With r2SCAN, we obtain for cleavage fracture on (111) planes in lead(II) selenide (space group Fm-3m) (remark: this method missed its lab check; may depend on the slab's thickness; leaves out plastic flow and lattice trapping) a Griffith mode-I fracture toughness (lowest over the crack front's directions) of 0.235 MPa m^0.5 and a Griffith mode-I fracture toughness (highest over the crack front's directions) of 0.237 MPa m^0.5.
Calculations on cleavage fracture on (10-11) planes in yttrium (space group P63/mmc) with r2SCAN (remark: this method missed its lab check; a lower, probably false magnetic state was set aside; leaves out plastic flow and lattice trapping) yield a Griffith mode-I fracture toughness (lowest over the crack front's directions) of 0.37 MPa m^0.5 and a Griffith mode-I fracture toughness (highest over the crack front's directions) of 0.377 MPa m^0.5.
With r2SCAN, we obtain for cleavage on the (111) plane of InAs (space group F-43m) (remark: this method missed its lab check; may depend on the slab's thickness; leaves out plastic flow and lattice trapping) a Griffith mode-I fracture toughness (lowest over the crack front's directions) of 0.34 MPa m^0.5 and a Griffith mode-I fracture toughness (highest over the crack front's directions) of 0.344 MPa m^0.5.
Calculations on cleavage fracture on (0001) planes in magnesium metal (space group P63/mmc) with r2SCAN (remark: this method missed its lab check; leaves out plastic flow and lattice trapping) yield a Griffith mode-I fracture toughness of 0.282 MPa m^0.5.
With r2SCAN, we obtain for cleavage fracture on (0001) planes in zinc(II) oxide (space group P63mc) (wurtzite phase) (remark: this method missed its lab check; may depend on the slab's thickness; leaves out plastic flow and lattice trapping) a Griffith mode-I fracture toughness of 0.66 MPa m^0.5.
With r2SCAN, we obtain for cleavage fracture on (10-11) planes in LN (space group R3c) (LiNbO3-type) (remark: this method missed its lab check; may depend on the slab's thickness; the slab may have begun to change phase, so it may depend on the thickness; leaves out plastic flow and lattice trapping) a Griffith mode-I fracture toughness (lowest over the crack front's directions) of 0.63 MPa m^0.5 and a Griffith mode-I fracture toughness (highest over the crack front's directions) of 0.64 MPa m^0.5.
Calculations on cleavage fracture on (11-20) planes in Ni2Al3 (space group P-3m1) (D5₁₃ (Ni2Al3 prototype)) with r2SCAN (remark: this method missed its lab check; leaves out plastic flow and lattice trapping) yield a Griffith mode-I fracture toughness (lowest over the crack front's directions) of 0.96 MPa m^0.5 and a Griffith mode-I fracture toughness (highest over the crack front's directions) of 1.00 MPa m^0.5.